Computed values

According to PBEsol, rhombohedral CdSiCl6 (space group R-3) (remark: doubtful) has a hole mass (harmonic mean over directions) of 1.743 m_e. At the PET-MAD-S 1.6 (machine-learned potential) level, rhombohedral SrSc2SnO6 (space group R3) (under 4 GPa) shows a volume of 12.6 Å³ per atom. According to PET-OMAD-S (machine-learned potential), tetragonal BaCaH2N2 (space group I41md) has a highest zone-centre vibration of the computed cell of 3240 cm⁻¹. At the PBEsol level, W2TiSiC4 (space group P3m1) shows a density of states within about 0.2 eV of the Fermi level of 0.458 states/eV per atom, a shear modulus (Hill average) of 60.57 GPa, a Young's modulus (Hill average) of 166.4 GPa, an elastic constant C11 of 305.1 GPa, an elastic constant C12 of 169.1 GPa and an elastic constant C13 of 169.8 GPa. At the r²SCAN level, monoclinic PbCd2ZnSe4 (space group Pm) (remark: without LO-TO splitting) shows a top optical phonon of 213 cm⁻¹. According to PBEsol, tetragonal AlBN2 (space group P-4m2) (-4.5% [100] uniaxial strain, lateral dimensions fixed) has a calculated smallest direct gap of 2.668 eV. According to PBEsol, orthorhombic GaAlB2Sb4 (space group Pmm2) (biaxially strained by +3% in the (001) plane, cell otherwise fixed) has a lowest optical phonon at the zone centre (negative if imaginary) of 65.66 cm⁻¹. According to PBEsol, tetragonal Bi2O2Te (bismuth oxytelluride) (space group I4/mmm) (uniaxial strain ∥ [001]: +1%) has a density of states within about 0.2 eV of the Fermi level of 0.063 states/eV per atom, an energy relative to the unstrained cell of 0.507 meV/atom and a uniaxial stress, positive in tension of 0.787 GPa. According to vdW-DF-cx, TaNbCo6 (space group Fm-3m) (+3% biaxial strain in the (110) plane) has a density of states within about 0.2 eV of the Fermi level of 1.080 states/eV per atom, an energy relative to the unstrained cell of 32.16 meV/atom and a mean in-plane stress, positive in tension of 14.40 GPa. According to LDA, tetragonal Ta3ZrW2 (space group P4/mmm) (+3% [001] uniaxial strain, lateral dimensions fixed) has a density of states within about 0.2 eV of the Fermi level of 0.952 states/eV per atom, an energy relative to the unstrained cell of 13.24 meV/atom and a uniaxial stress, positive in tension of 8.145 GPa. At the PBEsol level, Rb2CsKAg4S4 (space group C2/m) (-1% biaxial strain in the (100) plane) shows a lowest optical phonon at the zone centre (negative if imaginary) of 44.73 cm⁻¹. At the EAM (force field) level, tetragonal MgTiPt6 (space group P4/mmm) shows a shear modulus (Hill average) of 44.74 GPa, a Young's modulus (Hill average) of 125.1 GPa, an elastic constant C11 of 245.9 GPa, an elastic constant C12 of 188.7 GPa, an elastic constant C13 of 182.9 GPa and an elastic constant C33 of 237.3 GPa.